Relaxed structures from a DFT study of a Ge dangling bond (backed by two O and one Ge) near the interface of GeO2 on Ge(001) (model 2)

They can include metastable forms and reference structures, such as a clean host or a free molecule. Learned potentials proposed many of the starting structures, and made any amorphous part.

A reaction's end (Ge124H6O65), relaxed in r2SCAN:
195
Lattice="11.3532 0 0 0 11.3532 0 -0.3471 0.6245 28.2975" pbc="T T T"
O 11.099 2.505 0.053
Ge 4.556 4.329 0.091
O 6.185 8.172 0.109
Ge 7.622 1.668 0.167
O 0.623 8.381 0.151
O 3.969 9.79 0.309
O 9.836 10.16 0.865
O 9.532 4.5 1.007
Ge 5.186 8.963 1.326
Ge 2.887 5.699 1.415
Ge 5.839 2.824 1.533
Ge 11.045 9.009 1.527
Ge 8.384 5.708 1.635
Ge 8.688 11.338 1.613
Ge 2.229 0.748 1.741
Ge 0.36 2.433 1.728
Ge 1.352 4.401 2.83
Ge 4.106 7.276 2.836
Ge 9.792 7.304 2.84
Ge 6.89 10.141 2.799
Ge 4.174 1.633 2.944
Ge 1.273 10.214 2.987
Ge 9.905 1.496 3.104
Ge 6.952 4.372 3.062
Ge 11.239 5.843 4.227
Ge 5.555 0.163 4.331
Ge 5.527 5.895 4.347
Ge 2.696 8.682 4.29
Ge 8.3 8.67 4.253
Ge 8.436 2.978 4.406
Ge 2.782 3.092 4.359
Ge 11.244 0.116 4.552
Ge 9.87 4.434 5.746
Ge 1.27 7.255 5.715
Ge 4.142 10.078 5.739
Ge 1.371 1.62 5.79
Ge 6.966 1.57 5.779
Ge 4.131 4.487 5.808
Ge 6.982 7.267 5.764
Ge 9.723 10.037 5.781
Ge 2.75 0.165 7.177
Ge -0.077 3.02 7.189
Ge 5.555 3.02 7.176
Ge 8.418 5.835 7.155
Ge 2.684 5.873 7.194
Ge 11.179 8.634 7.162
Ge 5.555 8.676 7.18
Ge 8.367 11.496 7.2
Ge 1.272 10.098 8.539
Ge 4.142 1.592 8.609
Ge 9.824 1.576 8.578
Ge 1.302 4.432 8.64
Ge 6.988 4.424 8.58
Ge 9.809 7.223 8.627
Ge 4.136 7.26 8.603
Ge 6.96 10.095 8.626
Ge 8.405 3.004 9.982
Ge 5.553 5.812 10.017
Ge 8.37 8.643 10.021
Ge 2.692 8.695 9.956
Ge -0.112 11.511 10.007
Ge 5.559 11.542 10.023
Ge 2.722 3.001 10.051
Ge 11.226 5.821 10.061
Ge 6.975 1.633 11.424
Ge 1.331 7.27 11.41
Ge 4.102 10.106 11.368
Ge 9.816 10.062 11.404
Ge 1.29 1.58 11.468
Ge 4.153 4.406 11.491
Ge 9.789 4.386 11.456
Ge 6.945 7.228 11.459
Ge 8.36 11.493 12.75
Ge -0.101 8.644 12.824
Ge 5.451 8.656 12.791
Ge 2.764 11.514 12.838
Ge -0.147 2.993 12.898
Ge 5.585 3.009 12.946
Ge 8.369 5.795 12.881
Ge 2.739 5.879 12.864
Ge 6.893 10.091 14.105
Ge 9.736 1.496 14.217
Ge 9.892 7.165 14.242
Ge 1.362 10.046 14.203
Ge 4.196 1.5 14.329
Ge 1.307 4.478 14.259
Ge 6.972 4.451 14.432
Ge 4.096 7.306 14.37
Ge 8.243 8.541 15.357
Ge -0.045 11.496 15.502
Ge 2.788 3.064 15.553
Ge 8.335 2.867 15.693
Ge -0.116 5.815 15.81
Ge 5.841 6.267 15.806
Ge 2.644 8.685 15.807
Ge 5.582 11.327 15.751
O 7.113 7.439 16.16
H 3.623 3.956 16.477
Ge 1.206 1.751 16.788
O 8.787 9.456 16.754
Ge 10.086 3.97 16.979
Ge 6.916 1.478 17.119
Ge 10.354 10.094 17.227
Ge 1.027 7.462 17.287
Ge 4.016 10.08 17.279
O 0.037 2.896 17.519
O 5.319 6.128 17.517
O 5.472 2.398 17.73
O -0.076 8.724 17.884
Ge 2.587 0.533 18.387
O 4.53 8.855 18.497
O 9.918 11.251 18.473
O 9.3 4.313 18.558
O 1.713 6.659 18.728
Ge 5.288 7.314 18.833
H 7.398 3.82 18.861
O 7.282 10.285 18.945
Ge 8.263 11.759 18.879
O 3.294 1.903 19.246
Ge 4.997 2.376 19.444
O 7.01 3.218 19.511
O 1.518 11.008 19.49
O 6.759 7.709 19.718
O 4.381 6.355 20.007
O 5.648 0.891 20.144
Ge 10.073 4.224 20.13
H 8.463 1.059 20.24
H 7.573 3.33 20.313
O 10.91 5.737 20.347
Ge 1.306 5.946 20.281
Ge 7.271 9.261 20.339
O 11.086 2.825 20.36
O 2.028 4.35 20.554
O 4.729 3.535 20.735
O 8.861 9.089 21.024
Ge 4.996 5.188 21.164
Ge 1.131 11.273 21.167
O 8.771 3.876 21.266
Ge 1.147 3.054 21.378
O 10.777 11.077 21.413
O 6.642 5.594 21.589
O 1.724 6.962 21.633
O 6.38 10.048 21.649
O 1.791 1.471 21.672
Ge 5.746 11.67 21.78
O 1.91 9.984 22.029
Ge 9.743 9.971 22.262
O 4.106 8.374 22.413
Ge 7.964 4.887 22.461
O 6.54 1.615 22.64
O 4.034 5.468 22.593
Ge 3.107 6.936 22.7
O 4.282 11.395 22.686
O 0.604 3.658 22.93
O 9.235 5.978 22.892
Ge 3.407 9.913 22.89
O 10.398 8.649 23.191
O 8.764 10.997 23.297
O 7.449 3.974 23.838
Ge 9.349 7.42 23.859
O 7.686 7.984 24
Ge 6.721 2.425 24.176
O 0.602 11.072 24.201
O 2.649 7.027 24.389
H 1.315 10.431 24.373
Ge 0.932 3.308 24.607
O 3.012 9.814 24.616
O 2.57 2.71 24.744
Ge 8.465 11.259 24.998
O 5.334 2.831 25.139
O 7.844 1.535 25.166
O 10.213 7.105 25.323
O -0.13 2.152 25.383
O 0.692 4.849 25.358
O 5.115 8.167 25.407
Ge 3.365 8.267 25.403
Ge 6.822 8.528 25.43
O 7.155 10.244 25.589
Ge 0.116 11.797 25.706
Ge 3.808 2.753 25.963
O 9.854 11.174 26.062
Ge 10.768 5.698 26.172
O 9.369 4.694 26.508
O 7.536 7.576 26.71
O 2.523 8.186 26.911
O 3.845 1.31 26.966
O 3.482 4.143 26.983
O 1.266 11.375 26.96
H 6.604 1.793 27.199
O 5.335 6.093 27.636
O 0.166 6.344 27.601
Ge 9.154 3.862 28.044
Ge 2.669 11.796 27.966
Ge 6.597 7.222 28.15
Ge 1.299 7.611 28.066

A reaction's end (Ge124H6O65), relaxed in r2SCAN:
195
Lattice="11.3532 0 0 0 11.3532 0 -0.3471 0.6245 28.2975" pbc="T T T"
O 11.108 2.517 0.056
Ge 4.561 4.322 0.107
O 6.192 8.168 0.102
Ge 7.633 1.672 0.169
O 0.679 8.409 0.175
O 3.954 9.766 0.324
O 9.859 10.171 0.868
O 9.534 4.497 1.021
Ge 5.196 8.956 1.324
Ge 2.893 5.699 1.419
Ge 5.856 2.828 1.543
Ge 11.067 9.021 1.535
Ge 8.39 5.715 1.635
Ge 8.702 11.344 1.614
Ge 2.238 0.753 1.742
Ge 0.37 2.44 1.73
Ge 1.361 4.407 2.837
Ge 4.116 7.278 2.838
Ge 9.804 7.312 2.837
Ge 6.901 10.146 2.796
Ge 4.185 1.639 2.946
Ge 1.285 10.227 3
Ge 9.915 1.503 3.107
Ge 6.965 4.382 3.07
Ge 11.25 5.854 4.23
Ge 5.568 0.172 4.332
Ge 2.711 8.692 4.293
Ge 8.314 8.68 4.253
Ge 8.451 2.99 4.408
Ge 2.795 3.101 4.363
Ge 5.538 5.905 4.351
Ge 11.256 0.13 4.56
Ge 1.283 7.268 5.717
Ge 4.156 10.089 5.743
Ge 1.383 1.633 5.795
Ge 6.98 1.584 5.781
Ge 9.883 4.445 5.75
Ge 4.143 4.498 5.812
Ge 6.995 7.279 5.765
Ge 9.735 10.049 5.785
Ge 2.764 0.179 7.179
Ge -0.062 3.035 7.194
Ge 5.572 3.039 7.181
Ge 8.431 5.848 7.156
Ge 2.699 5.888 7.198
Ge 11.197 8.65 7.166
Ge 5.571 8.69 7.183
Ge 8.382 11.511 7.203
Ge 1.288 10.115 8.547
Ge 4.159 1.61 8.607
Ge 9.838 1.592 8.582
Ge 1.317 4.447 8.643
Ge 7.003 4.448 8.59
Ge 9.824 7.236 8.624
Ge 4.15 7.279 8.607
Ge 6.975 10.112 8.628
Ge 2.742 3.019 10.049
Ge 8.421 3.022 9.987
Ge 5.57 5.844 10.029
Ge 2.711 8.716 9.965
Ge 8.389 8.659 10.018
Ge -0.097 11.529 10.015
Ge 5.574 11.563 10.021
Ge -0.112 5.839 10.06
Ge 6.988 1.651 11.426
Ge 1.343 7.29 11.409
Ge 4.126 10.132 11.375
Ge 9.83 10.073 11.407
Ge 1.313 1.599 11.47
Ge 4.169 4.426 11.489
Ge 9.808 4.405 11.457
Ge 6.964 7.269 11.473
Ge 8.368 11.502 12.748
Ge -0.086 8.66 12.832
Ge 5.486 8.716 12.818
Ge 2.781 11.531 12.848
Ge -0.117 3.016 12.896
Ge 5.599 3.031 12.945
Ge 8.384 5.817 12.877
Ge 2.757 5.905 12.857
Ge 9.762 1.501 14.188
Ge 9.896 7.186 14.245
Ge 1.386 10.054 14.213
Ge 6.909 10.161 14.174
Ge 4.204 1.534 14.336
Ge 1.325 4.514 14.26
Ge 4.121 7.335 14.348
Ge 6.988 4.473 14.424
Ge 8.256 8.563 15.383
Ge -0.032 11.508 15.497
Ge 8.396 2.902 15.646
Ge 2.792 3.092 15.557
Ge -0.106 5.834 15.81
Ge 5.848 6.291 15.783
Ge 2.68 8.696 15.815
Ge 5.598 11.435 15.831
O 7.114 7.462 16.168
H 3.641 3.948 16.504
Ge 1.21 1.77 16.783
O 8.842 9.423 16.799
Ge 10.114 3.973 16.97
Ge 7.015 1.603 17.159
Ge 10.409 10.088 17.232
Ge 1.061 7.457 17.285
Ge 4.036 10.106 17.3
O 5.229 6.185 17.454
O 0.047 2.89 17.555
O 0.004 8.75 17.896
O 5.925 2.713 18.063
Ge 2.593 0.561 18.376
O 9.213 4.24 18.467
O 4.531 8.888 18.527
O 9.968 11.209 18.516
O 1.68 6.629 18.735
Ge 5.277 7.323 18.804
Ge 8.292 11.697 18.809
O 7.236 10.289 18.898
O 3.327 2.044 19.071
Ge 4.986 2.37 19.505
O 1.551 11.061 19.512
O 6.776 7.683 19.651
O 4.378 6.36 19.974
Ge 9.836 4.255 20.093
O 5.506 0.834 20.157
O 10.771 5.731 20.254
Ge 1.166 5.909 20.253
Ge 7.265 9.242 20.284
O 8.358 1.017 20.436
O 10.811 2.851 20.528
O 1.857 4.291 20.488
H 9.277 1.212 20.679
O 5.17 3.612 20.696
O 8.865 9.08 20.946
O 8.397 4.072 21.037
Ge 5.009 5.271 21.187
Ge 1.107 11.285 21.183
Ge 0.961 3.081 21.413
O 10.751 11.091 21.431
O 1.7 1.524 21.63
O 1.565 6.902 21.635
O 6.345 9.968 21.603
Ge 5.752 11.601 21.779
O 6.48 5.855 21.917
O 1.859 9.97 22.018
Ge 9.705 9.937 22.226
Ge 7.854 4.927 22.446
O 4.001 8.272 22.353
O 3.824 5.351 22.466
O 4.257 11.302 22.642
O 6.469 1.53 22.695
H 9.428 2.002 22.746
Ge 2.974 6.857 22.669
Ge 3.373 9.834 22.849
O 9.223 5.899 22.916
O 0.612 3.722 22.999
O 10.389 8.602 23.116
H 9.705 2.364 23.329
O 8.71 10.904 23.296
O 7.425 3.928 23.801
Ge 9.364 7.374 23.826
O 7.711 7.961 23.99
Ge 6.708 2.393 24.181
O 0.621 11.083 24.197
O 2.619 6.948 24.384
H 1.324 10.431 24.369
O 2.986 9.736 24.577
Ge 0.952 3.312 24.661
O 2.58 2.688 24.772
Ge 8.447 11.219 24.995
O 7.824 1.493 25.177
O 5.349 2.829 25.18
O 10.263 7.092 25.279
O -0.122 2.148 25.41
O 5.111 8.117 25.357
Ge 3.359 8.2 25.371
Ge 6.821 8.486 25.407
O 0.736 4.826 25.47
O 7.146 10.201 25.6
Ge 0.115 11.786 25.706
Ge 3.821 2.733 25.99
O 9.854 11.149 26.04
Ge 10.775 5.708 26.188
O 9.368 4.711 26.516
O 7.528 7.54 26.696
O 2.536 8.142 26.893
O 3.855 1.284 26.984
O 3.48 4.117 27.015
O 1.266 11.362 26.96
H 6.613 1.796 27.204
O 5.328 6.09 27.641
O 0.116 6.396 27.627
Ge 9.161 3.869 28.047
Ge 2.666 11.777 27.971
Ge 6.598 7.213 28.145
Ge 1.31 7.614 28.068

A reaction's end (Ge124H6O65), relaxed in HSE06:
195
Lattice="11.3532 0 0 0 11.3532 0 -0.3471 0.6245 28.2975" pbc="T T T"
O 11.113 2.507 0.106
Ge 4.581 4.317 0.116
Ge 7.646 1.672 0.2
O 6.218 8.172 0.158
O 0.673 8.376 0.206
O 3.968 9.78 0.383
O 9.852 10.157 0.907
O 9.541 4.502 1.047
Ge 2.907 5.702 1.41
Ge 5.209 8.958 1.363
Ge 5.865 2.827 1.564
Ge 11.069 9.013 1.553
Ge 8.707 11.339 1.64
Ge 8.402 5.719 1.656
Ge 2.242 0.752 1.784
Ge 0.38 2.438 1.771
Ge 1.374 4.418 2.844
Ge 6.904 10.152 2.825
Ge 4.117 7.277 2.852
Ge 9.809 7.316 2.862
Ge 4.194 1.646 2.969
Ge 1.282 10.222 3.022
Ge 9.919 1.5 3.133
Ge 6.969 4.388 3.086
Ge 11.26 5.858 4.242
Ge 2.714 8.691 4.308
Ge 8.318 8.687 4.272
Ge 5.574 0.18 4.355
Ge 8.455 2.993 4.423
Ge 2.804 3.113 4.373
Ge 5.541 5.91 4.364
Ge 11.26 0.128 4.583
Ge 1.288 7.271 5.731
Ge 1.391 1.64 5.801
Ge 6.986 1.591 5.798
Ge 4.15 4.506 5.826
Ge 9.892 4.45 5.758
Ge 6.999 7.283 5.777
Ge 4.159 10.092 5.753
Ge 9.736 10.052 5.804
Ge 2.771 0.186 7.185
Ge 8.387 0.165 7.217
Ge -0.055 3.04 7.2
Ge 5.577 3.046 7.19
Ge 2.704 5.895 7.208
Ge 8.439 5.853 7.161
Ge 5.577 8.697 7.191
Ge 11.201 8.655 7.177
Ge 1.291 10.124 8.55
Ge 4.164 1.616 8.611
Ge 9.846 1.601 8.589
Ge 1.321 4.454 8.648
Ge 7.01 4.455 8.595
Ge 9.828 7.242 8.63
Ge 4.155 7.286 8.613
Ge 6.977 10.118 8.635
Ge 2.747 3.025 10.049
Ge 8.428 3.03 9.991
Ge 5.577 5.851 10.028
Ge 2.716 8.726 9.964
Ge 8.393 8.665 10.02
Ge -0.09 11.539 10.017
Ge 5.579 11.572 10.025
Ge -0.107 5.847 10.062
Ge 6.993 1.66 11.427
Ge 1.349 7.299 11.406
Ge 4.126 10.145 11.373
Ge 9.834 10.084 11.402
Ge 1.32 1.609 11.471
Ge 4.177 4.433 11.483
Ge 9.813 4.416 11.458
Ge 6.966 7.276 11.472
Ge 8.376 11.511 12.745
Ge 2.766 5.911 12.847
Ge -0.08 8.675 12.82
Ge 5.484 8.725 12.808
Ge 2.789 11.545 12.848
Ge -0.111 3.028 12.891
Ge 5.603 3.04 12.94
Ge 8.388 5.828 12.874
Ge 9.771 1.516 14.181
Ge 9.902 7.205 14.229
Ge 1.384 10.072 14.203
Ge 6.909 10.166 14.16
Ge 4.215 1.545 14.336
Ge 1.337 4.523 14.25
Ge 4.123 7.343 14.336
Ge 6.991 4.478 14.415
Ge 8.258 8.574 15.37
Ge -0.03 11.523 15.496
Ge 8.393 2.903 15.636
Ge 2.798 3.101 15.559
Ge -0.097 5.853 15.78
Ge 5.856 6.298 15.759
Ge 2.67 8.702 15.794
Ge 5.616 11.449 15.821
O 7.139 7.443 16.129
H 3.648 3.962 16.503
Ge 1.207 1.789 16.791
O 8.82 9.456 16.776
Ge 10.119 3.999 16.931
Ge 7.042 1.592 17.173
Ge 10.377 10.117 17.221
Ge 1.041 7.483 17.264
Ge 4.029 10.124 17.254
O 5.238 6.212 17.424
O 0.044 2.921 17.534
O -0.029 8.767 17.852
O 5.902 2.709 18.016
Ge 2.588 0.548 18.371
O 9.229 4.337 18.416
O 4.567 8.922 18.47
O 9.979 11.264 18.485
O 1.655 6.663 18.716
Ge 5.281 7.352 18.763
Ge 8.344 0.445 18.897
O 7.346 10.349 18.984
O 3.367 1.959 19.145
Ge 5.014 2.389 19.483
O 1.576 11.006 19.499
O 6.781 7.719 19.594
O 4.389 6.4 19.937
Ge 9.805 4.369 20.048
O 5.711 0.945 20.177
H 8.495 1.178 20.223
O 10.748 5.823 20.241
Ge 1.144 5.946 20.229
Ge 7.269 9.235 20.3
O 1.802 4.316 20.441
O 10.753 2.97 20.539
O 5.161 3.66 20.642
O 8.351 4.138 20.958
O 8.813 9.006 21.048
Ge 5.013 5.312 21.148
Ge 1.034 11.261 21.131
Ge 0.93 3.114 21.392
O 10.688 11.003 21.376
O 1.575 1.516 21.554
O 1.556 6.904 21.622
O 6.315 9.968 21.587
Ge 5.683 11.577 21.758
O 6.485 5.889 21.863
H 9.687 2.359 21.953
O 1.74 9.967 22.036
O 3.945 8.295 22.304
Ge 9.734 9.852 22.267
Ge 7.809 4.904 22.421
O 3.827 5.38 22.421
O 4.101 11.31 22.416
Ge 2.961 6.863 22.648
O 6.463 1.338 22.807
Ge 3.284 9.836 22.788
H 9.284 1.244 22.897
O 9.441 2.195 22.869
O 0.712 3.741 22.992
O 9.177 5.832 22.956
O 10.395 8.509 23.137
O 8.821 10.883 23.363
O 7.197 3.945 23.722
Ge 9.342 7.308 23.851
O 7.714 7.946 24.015
Ge 6.723 2.351 24.187
O 0.602 11.026 24.272
O 2.637 6.974 24.361
H 1.355 10.434 24.43
O 3.017 9.758 24.533
Ge 0.959 3.286 24.653
O 2.597 2.69 24.79
Ge 8.465 11.213 25.053
O 7.859 1.492 25.19
O 5.364 2.695 25.217
O 10.223 7.037 25.306
Ge 3.362 8.226 25.348
O 5.109 8.142 25.367
Ge 6.82 8.479 25.42
O -0.064 2.127 25.458
O 0.721 4.8 25.452
O 7.159 10.188 25.601
Ge 0.124 11.772 25.762
Ge 3.832 2.714 26.005
O 9.859 11.157 26.103
Ge 10.785 5.672 26.203
O 9.386 4.685 26.563
O 7.518 7.551 26.717
O 2.51 8.18 26.853
O 3.827 1.294 27.032
O 3.541 4.119 27.009
O 1.271 11.349 27.014
H 6.637 1.811 27.222
O 0.162 6.38 27.609
O 5.344 6.105 27.69
Ge 2.666 11.77 28.018
Ge 9.176 3.862 28.095
Ge 1.325 7.617 28.05
Ge 6.612 7.224 28.174

A reaction's end (Ge124H6O65), relaxed in HSE06:
195
Lattice="11.3532 0 0 0 11.3532 0 -0.3471 0.6245 28.2975" pbc="T T T"
O 11.108 2.514 0.084
Ge 4.574 4.32 0.102
Ge 7.642 1.676 0.18
O 6.238 8.177 0.161
O 0.671 8.384 0.209
O 3.999 9.808 0.337
O 9.84 10.158 0.893
O 9.534 4.496 1.044
Ge 5.205 8.964 1.343
Ge 2.89 5.685 1.413
Ge 5.858 2.827 1.549
Ge 11.055 9.017 1.548
Ge 8.397 5.716 1.648
Ge 8.694 11.338 1.624
Ge 2.244 0.75 1.749
Ge 0.374 2.431 1.75
Ge 1.361 4.403 2.844
Ge 4.105 7.278 2.833
Ge 6.894 10.15 2.815
Ge 9.8 7.313 2.854
Ge 4.186 1.642 2.953
Ge 1.278 10.226 3.004
Ge 9.91 1.499 3.116
Ge 6.961 4.386 3.076
Ge 11.249 5.852 4.234
Ge 5.562 0.176 4.343
Ge 2.703 8.688 4.294
Ge 8.307 8.682 4.262
Ge 8.445 2.988 4.414
Ge 2.794 3.099 4.366
Ge 5.529 5.908 4.351
Ge 11.252 0.127 4.568
Ge 1.277 7.265 5.721
Ge 4.147 10.086 5.742
Ge 1.379 1.633 5.795
Ge 6.974 1.584 5.788
Ge 9.881 4.446 5.75
Ge 4.139 4.5 5.814
Ge 6.987 7.278 5.767
Ge 9.727 10.046 5.791
Ge 2.757 0.177 7.178
Ge -0.067 3.034 7.193
Ge 5.563 3.038 7.182
Ge 8.427 5.848 7.154
Ge 2.691 5.885 7.198
Ge 11.187 8.645 7.167
Ge 5.564 8.689 7.182
Ge 8.373 11.507 7.206
Ge 1.275 10.114 8.54
Ge 4.149 1.607 8.607
Ge 9.83 1.592 8.575
Ge 1.309 4.445 8.644
Ge 6.999 4.445 8.583
Ge 9.814 7.236 8.629
Ge 4.143 7.275 8.601
Ge 6.964 10.107 8.631
Ge 2.7 8.713 9.949
Ge 8.412 3.017 9.981
Ge 5.567 5.839 10.016
Ge 8.377 8.657 10.025
Ge -0.111 11.529 10.004
Ge 5.562 11.56 10.022
Ge 2.731 3.014 10.05
Ge -0.123 5.835 10.06
Ge 6.979 1.648 11.422
Ge 1.337 7.292 11.396
Ge 4.106 10.125 11.365
Ge 9.815 10.086 11.404
Ge 1.292 1.593 11.462
Ge 4.174 4.421 11.476
Ge 9.796 4.397 11.454
Ge 6.951 7.255 11.472
Ge 2.765 5.907 12.828
Ge -0.096 8.669 12.808
Ge 5.463 8.704 12.803
Ge 2.753 11.519 12.834
Ge 8.356 11.513 12.758
Ge -0.137 3.005 12.894
Ge 5.594 3.022 12.942
Ge 8.366 5.797 12.876
Ge 9.735 1.516 14.219
Ge 1.336 4.511 14.21
Ge 9.885 7.194 14.203
Ge 1.36 10.053 14.212
Ge 6.883 10.148 14.153
Ge 4.181 1.521 14.308
Ge 4.111 7.325 14.343
Ge 6.979 4.449 14.441
Ge 8.237 8.549 15.351
Ge 2.787 3.093 15.527
Ge -0.058 11.507 15.506
Ge 8.385 2.905 15.721
Ge -0.081 5.852 15.725
Ge 5.844 6.274 15.771
Ge 2.655 8.681 15.799
Ge 5.543 11.404 15.8
O 7.126 7.424 16.13
H 3.644 3.943 16.474
O 8.826 9.446 16.733
Ge 1.195 1.788 16.75
Ge 10.147 4.063 16.945
Ge 6.966 1.526 17.153
Ge 10.383 10.069 17.235
Ge 1.046 7.438 17.267
Ge 4.005 10.072 17.295
O 5.249 6.153 17.442
O 0.055 2.939 17.506
O -0.035 8.713 17.855
O 5.969 2.639 18.145
Ge 2.563 0.551 18.338
O 9.442 4.675 18.439
O 4.5 8.821 18.481
O 9.88 11.117 18.549
O 1.65 6.61 18.715
H 9.685 2.09 18.814
H 9.001 2.389 18.788
Ge 5.255 7.274 18.799
Ge 8.187 11.549 18.786
O 7.157 10.137 18.865
O 3.308 2.055 18.959
Ge 4.933 2.315 19.518
O 1.511 11.089 19.483
O 6.729 7.61 19.689
O 4.357 6.299 19.957
Ge 9.921 4.428 20.093
O 5.285 0.757 20.212
Ge 1.235 5.981 20.299
Ge 7.237 9.166 20.301
O 8.082 0.708 20.483
O 10.862 2.989 20.476
O 10.853 5.849 20.47
O 1.907 4.361 20.559
O 5.108 3.561 20.701
H 8.764 1.311 20.792
O 8.848 9.06 20.94
O 8.46 4.093 20.968
Ge 4.982 5.221 21.178
Ge 1.136 11.3 21.17
Ge 0.981 3.126 21.41
O 10.8 11.043 21.441
O 1.701 1.558 21.571
O 1.699 7.007 21.622
O 6.326 9.927 21.592
Ge 5.802 11.578 21.785
O 6.473 5.771 21.877
O 2.01 10.053 21.976
Ge 9.705 9.927 22.2
Ge 7.868 4.892 22.398
O 4.076 8.301 22.446
O 3.857 5.368 22.497
O 6.537 1.546 22.63
Ge 3.051 6.89 22.712
O 4.425 11.281 22.834
O 9.19 5.906 22.877
Ge 3.448 9.87 22.91
O 0.552 3.657 23.009
O 10.352 8.592 23.11
O 8.755 10.923 23.283
O 7.513 3.867 23.746
Ge 9.336 7.359 23.807
O 7.686 7.931 24.002
Ge 6.734 2.369 24.144
O 0.672 11.056 24.226
O 2.668 6.943 24.417
H 1.391 10.426 24.411
O 2.969 9.724 24.607
Ge 0.941 3.295 24.663
O 2.584 2.722 24.762
Ge 8.475 11.207 24.981
O 7.835 1.47 25.147
O 5.356 2.803 25.111
O 10.229 7.054 25.252
O -0.097 2.116 25.419
Ge 3.365 8.206 25.41
O 5.112 8.16 25.422
Ge 6.826 8.483 25.42
O 0.708 4.807 25.46
O 7.186 10.185 25.584
Ge 0.138 11.762 25.715
Ge 3.844 2.742 25.954
O 9.877 11.131 26.023
Ge 10.76 5.698 26.178
O 9.368 4.704 26.547
O 7.53 7.55 26.713
O 2.53 8.143 26.921
O 3.845 1.308 26.964
O 3.551 4.127 26.983
O 1.275 11.368 26.988
H 6.638 1.814 27.199
O 0.113 6.404 27.596
O 5.337 6.114 27.689
Ge 2.687 11.789 27.97
Ge 9.172 3.871 28.077
Ge 1.297 7.603 28.072
Ge 6.616 7.225 28.165
